Relaxed structures from a DFT study of the reaction H2* + Cl* → HCl* + H* on Si-terminated tetragonal WSi2(112) precovered with 8.0 Cl per nm²

They can include metastable forms and reference structures, such as a clean host or a free molecule. Learned potentials proposed many of the starting structures, and made any amorphous part.

A slab (Cl10Si60W24), relaxed in rev-vdW-DF2 with the first 48 atoms held:
94
Lattice="12.8777 0 0 -3.2607 9.6582 0 0 0 25" pbc="T T F"
Si 3.079 3.092 6
Si 9.518 3.092 6
Si -0.154 6.311 6
Si 6.285 6.311 6
Si 3.051 9.531 6
Si 9.49 9.531 6
Si 5.51 2.3 6.67
Si 11.949 2.3 6.67
Si 2.276 5.519 6.67
Si 8.715 5.519 6.67
Si -0.957 8.739 6.67
Si 5.482 8.739 6.67
W 1.479 1.485 7.322
W 7.918 1.485 7.322
W 4.685 4.705 7.322
W 11.124 4.705 7.322
W 1.451 7.924 7.322
W 7.89 7.924 7.322
Si 3.887 0.671 7.973
Si 10.326 0.671 7.973
Si 0.654 3.89 7.973
Si 7.093 3.89 7.973
Si 3.86 7.109 7.973
Si 10.299 7.109 7.973
Si 3.085 3.098 8.643
Si 9.524 3.098 8.643
Si -0.148 6.317 8.643
Si 6.29 6.317 8.643
Si 3.057 9.537 8.643
Si 9.496 9.537 8.643
W 5.493 2.283 9.294
W 11.932 2.283 9.294
W 2.26 5.503 9.294
W 8.699 5.503 9.294
W -0.973 8.722 9.294
W 5.465 8.722 9.294
Si 1.462 1.468 9.946
Si 7.901 1.468 9.946
Si 4.668 4.688 9.946
Si 11.107 4.688 9.946
Si 1.435 7.907 9.946
Si 7.874 7.907 9.946
Si 3.893 0.676 10.616
Si 10.332 0.676 10.616
Si 0.66 3.896 10.616
Si 7.099 3.896 10.616
Si 3.866 7.115 10.616
Si 10.304 7.115 10.616
W -0.163 6.308 11.245
W 3.043 9.524 11.247
W 9.482 9.53 11.24
W 3.078 3.082 11.278
W 9.526 3.093 11.289
W 6.274 6.306 11.262
Si 2.231 5.521 11.911
Si 8.713 5.513 11.888
Si -0.972 8.703 11.911
Si 5.407 8.765 11.912
Si 11.948 2.278 12.023
Si 5.526 2.236 12.076
Si 1.421 7.91 12.508
Si 7.938 1.521 12.638
Si 11.141 4.701 12.618
Si 1.43 1.474 12.735
Si 4.69 4.688 12.68
Si 7.846 7.88 12.72
W 10.303 7.143 13.148
W 3.905 0.624 13.218
W 10.327 0.635 13.179
W 0.707 3.977 13.228
W 7.141 3.961 13.177
W 3.858 7.153 13.165
Si 3.059 3.143 13.799
Si 9.48 3.224 13.848
Si 6.219 6.265 13.841
Si 9.396 9.507 13.816
Si -0.617 5.987 14.32
Si 2.482 8.895 14.408
Si 2.504 5.489 14.543
Si 8.62 5.822 14.534
Si 5.707 8.601 14.516
Si -1.227 9.098 14.538
Si 4.556 1.927 15.173
Si 10.952 1.927 15.16
Cl 0.013 2.92 15.46
Cl 6.429 3.032 15.453
Cl -0.714 5.938 16.415
Cl 2.346 8.788 16.5
Cl 2.669 5.291 16.605
Cl 8.494 5.696 16.61
Cl 5.763 8.374 16.586
Cl -1.559 9.194 16.599
Cl 10.391 1.866 17.136
Cl 3.916 2.063 17.115
